Calculated properties

Crystal; System; Functional; Remark; BE(Hf 4f7/2) relative to E_vac of the surface prior to adsorption (single-line experimental calibration) [eV]
chlorinated monoclinic HfO₂(-111) bearing Cl at 2.3 terminal and 6.9 bridging sites per nm²; "surface Hf atom (bonded to 4 O and 3 Cl, and to O of the adsorbate; 1.9 Å below the adsorbate-free surface's top heavy atom) beside intact adsorbed HCOOH, coverage = 0.76/nm2"; HSE06 ΔSCF on r²SCAN+rVV10 geometries; "its lab check passed, but had no case like this; its calibration, in a metal, may not carry over; less sure for a transition metal in a compound"; 23.55